DFT results

TlGaSSe, sheet by PBE -> lattice constant a 3.892 Å, mean distance to the nearest neighbour 2.561 Å, height between the outermost atoms 5.109 Å
CsVBr<sub>3</sub> [P6<sub>3</sub>/mmc], (0001) in-plane biaxial strain of +3% by PBEsol -> lattice constant a 7.684 Å, lattice constant c 6.345 Å, density 4.336 g/cm³, mean distance to the nearest neighbour 2.857 Å, shortest distance from V to its first shell of neighbours 2.610 Å, longest distance from V to its first shell of neighbours 2.610 Å; vs lab value: unstrained CsVBr3 (CsNiCl3 type, P63/mmc): a = 7.56, c = 6.32 Å